C12H10Ho2O16 (space group P-1) was studied in r²SCAN+rVV10, where its formation energy from the elements equals -1.29 eV atom⁻¹.

Within DFT (r2SCAN), AuCaSb (space group P63mc) is found to have a formation energy from the elements of -0.92 eV atom⁻¹.

Within DFT (r2SCAN), ZnNi2Cr (space group P4/mmm) is found to have a formation energy from the elements of -0.12 eV atom⁻¹.

C15H14O4S (space group P-1) was studied in r²SCAN+rVV10, where its formation energy from the elements equals -0.21 eV atom⁻¹.

Within r²SCAN+rVV10, Bi2Y3Se (space group P-3m1) is found to have a formation energy from the elements of -1.42 eV atom⁻¹.

Within DFT (r2SCAN), Rb4H4Te2O10·10H2O (space group P-1) is found to have a formation energy from the elements of -1.21 eV atom⁻¹.

PbBaI4 (space group C2/m) was studied in r²SCAN+rVV10, where its formation energy from the elements equals -1.35 eV atom⁻¹.

Within r²SCAN+rVV10, InSb3F18 (space group P-3c1) is found to have a formation energy from the elements of -2.53 eV atom⁻¹.

AgGeIO6 (space group P-31c) was studied in DFT (r2SCAN), where its formation energy from the elements equals -0.74 eV atom⁻¹.

TlSbSiSe4 (space group P21/m) was studied in r²SCAN+rVV10, where its formation energy from the elements equals -0.42 eV atom⁻¹.

Within DFT (r2SCAN), Cu2AsSe4 (space group P-42m) is found to have a formation energy from the elements of -0.11 eV atom⁻¹.

Within DFT (r2SCAN), ZnCs4Ge2O7 (space group P-1) is found to have a formation energy from the elements of -1.80 eV atom⁻¹.